Simulation summary

Task: estimate the LDA result for the tin silicide SnSi<sub>5</sub> [P-3m1, #164].
Answer: density of states within about 0.4 eV of the Fermi level 0.102 states/eV per atom

Task: estimate the GGA-PBE result for a neutral Zr vacancy in Zr<sub>2</sub>Ag intermetallic [I4/mmm, #139] (27-atom supercell) (remark: doubtful: the k-mesh, or the interpolation on it, may be too coarse).
Answer: density of states within about 0.4 eV of the Fermi level 0.760 states/eV per atom

Q: What does GGA-PBE give for NiAl<sub>3</sub> intermetallic [Cmmm, #65]?
A: The density of states within about 0.4 eV of the Fermi level is 0.408 states/eV per atom.

Task: estimate the revPBE result for the tungsten gallium sulfide W<sub>4</sub>GaS<sub>8</sub> [F-43m, #216] (remark: doubtful).
Answer: density of states within about 0.4 eV of the Fermi level 0.374 states/eV per atom

Task: estimate the optB88-vdW result for Lu substituting for Sc in ScNi2 [Fd-3m] (1 in 8).
Answer: density of states within about 0.4 eV of the Fermi level 0.810 states/eV per atom

Q: What does AM05 give for a neutral Zr vacancy in C15 ZrV<sub>2</sub> [Fd-3m, #227] (24-atom supercell)?
A: The density of states within about 0.4 eV of the Fermi level is 1.477 states/eV per atom.

Task: estimate the GGA-PBEsol result for neutral Sn on the Te site in ordered SnSSe<sub>0.25</sub>Te<sub>0.75</sub> [R3m, #160] (24-atom supercell).
Answer: density of states within about 0.4 eV of the Fermi level 0.360 states/eV per atom

Task: estimate the GGA-PBE result for the molybdenum telluride MoTe<sub>2</sub> [P2<sub>1</sub>/m, #11].
Answer: density of states within about 0.4 eV of the Fermi level 0.362 states/eV per atom

Q: What does r²SCAN give for Mg incorporated on the Fe sublattice in HFeSe<sub>2</sub> [Pnnm, #58] (+0.8% biaxial strain in the (001) plane (indexed on the ordered cell), 25% Mg doping) (remark: doubtful: the average over energy may be far from the value at the Fermi level itself, and can even change the other way)?
A: The density of states within about 0.4 eV of the Fermi level is 0.360 states/eV per atom and the spin polarisation near the Fermi level is -19.40 %.

Q: What does optB88-vdW give for Hf<sub>2</sub>ZrSTe<sub>4</sub>Se [Cm, #8]?
A: The density of states within about 0.4 eV of the Fermi level is 0.214 states/eV per atom.

Q: What does WC give for LiZn<sub>5</sub> intermetallic [P-62m, #189]?
A: The density of states within about 0.4 eV of the Fermi level is 0.221 states/eV per atom.

Task: estimate the PBEsol+D3(BJ)-ATM result for a neutral Rh vacancy in MoRh intermetallic [R-3m, #166] (-1% equibiaxial strain in (0001) ∥ cubic {111}, supercell size: 32 atoms).
Answer: density of states within about 0.4 eV of the Fermi level 0.986 states/eV per atom

Task: estimate the GGA-PBE result for Ga incorporated on the Cd sublattice (next to 6 Se) in Cd<sub>3</sub>SSe<sub>2</sub> [P-3m1, #164] (1/12 substitution).
Answer: density of states within about 0.4 eV of the Fermi level 0.101 states/eV per atom

Task: estimate the LDA result for HfTiCo3GeSi3 [Pm].
Answer: density of states within about 0.4 eV of the Fermi level 0.684 states/eV per atom

Task: estimate the LDA result for neutral W on the Nb site in NbWS<sub>2</sub>Se<sub>2</sub> [P-6m2, #187] (24-atom supercell) (remark: doubtful).
Answer: density of states within about 0.4 eV of the Fermi level 0.327 states/eV per atom

Task: estimate the r2SCAN+SOC result for In incorporated on the Si sublattice (next to 2 Si and 4 Ti) in titanium tungsten silicide Ti<sub>3</sub>WSi<sub>8</sub> [C2, #5] (1/24 substitution).
Answer: density of states within about 0.4 eV of the Fermi level 0.360 states/eV per atom

Task: estimate the r2SCAN+SOC result for β-NiGa.
Answer: density of states within about 0.4 eV of the Fermi level 0.433 states/eV per atom

Task: estimate the r²SCAN result for neutral Al on the Li site in LiRhAl<sub>2</sub> intermetallic [I4/mmm, #139] (biaxial ε<sub>∥</sub> = +2% on (001), 32 atoms/cell).
Answer: density of states within about 0.4 eV of the Fermi level 0.335 states/eV per atom

Task: estimate the GGA-PBEsol result for a neutral Si vacancy in C54 TiSi<sub>2</sub> (36-atom supercell).
Answer: density of states within about 0.4 eV of the Fermi level 0.447 states/eV per atom

Q: What does rev-vdW-DF2 give for the tantalum tungsten molybdenum sulfide TaWMo<sub>2</sub>S<sub>8</sub> [Cm, #8]?
A: The density of states within about 0.4 eV of the Fermi level is 0.279 states/eV per atom.

Q: What does r²SCAN give for a neutral Ti vacancy (next to 6 N) in Ti2VCN2 [P3m1] (24-atom cell)?
A: The density of states within about 0.4 eV of the Fermi level is 0.337 states/eV per atom.

Task: estimate the rev-vdW-DF2 result for S [Pbam].
Answer: density of states within about 0.4 eV of the Fermi level 0.458 states/eV per atom

Task: estimate the GGA-PBE result for P substituting for C (site 2 of 2) in Zr2CN [P-3m1] (1 in 9).
Answer: density of states within about 0.4 eV of the Fermi level 0.266 states/eV per atom

Task: estimate the GGA-PBE result for TaWCN [Cm, #8].
Answer: density of states within about 0.4 eV of the Fermi level 0.105 states/eV per atom

Q: What does GGA-PBEsol give for neutral Nb on the vanadium site (site 2 of 3) in niobium vanadium nitride NbVN<sub>2</sub> [P-6, #174] (36-atom supercell)?
A: The density of states within about 0.4 eV of the Fermi level is 0.173 states/eV per atom.

Task: estimate the GFN1-xTB (tight binding) result for ordered Ge<sub>0.5</sub>Si<sub>2</sub>Sn<sub>0.5</sub>C<sub>2</sub> [P3m1, #156].
Answer: density of states within about 0.4 eV of the Fermi level 0.092 states/eV per atom

Q: What does r2SCAN+rVV10 give for a neutral O vacancy (site 4 of 4) in cadmium tin oxide CdSn<sub>5</sub>O<sub>6</sub> [Pmm2, #25] (24-atom supercell)?
A: The density of states within about 0.4 eV of the Fermi level is 0.116 states/eV per atom.

Q: What does GGA-PBE give for PtIn<sub>2</sub> intermetallic [Fm-3m, #225]?
A: The density of states within about 0.4 eV of the Fermi level is 0.432 states/eV per atom.

Task: estimate the revPBE+D3(BJ) result for Te incorporated on the Sb sublattice (site 3 of 5) in ordered In<sub>0.8</sub>Ga<sub>0.2</sub>Sb [R3m, #160] (dopant: Te, 20%) (remark: doubtful: the cell isn't fully relaxed).
Answer: density of states within about 0.4 eV of the Fermi level 0.265 states/eV per atom

Q: What does GGA-PBE give for Li9Al4 [P-1]?
A: The density of states within about 0.4 eV of the Fermi level is 0.265 states/eV per atom.

Q: What does GGA-PBE give for CrMo<sub>3</sub> intermetallic [Fm-3m, #225]?
A: The density of states within about 0.4 eV of the Fermi level is 0.702 states/eV per atom, the shear modulus (Hill average) is 117.1 GPa, the Young's modulus (Hill average) is 304.7 GPa, the highest zone-centre vibration of the computed cell is 236.3 cm⁻¹, the Drude plasma energy (mean over directions) is 5.834 eV and the resistivity times mean free path, ρλ (mean over directions) is 7.397 10⁻¹⁶ Ω m².

Q: What does LDA give for Cl incorporated on the Te sublattice (6-fold site) in a sheet of GeIn<sub>2</sub>Te<sub>4</sub> (dopant: Cl, 25%)?
A: The density of states within about 0.4 eV of the Fermi level is 0.421 states/eV per atom.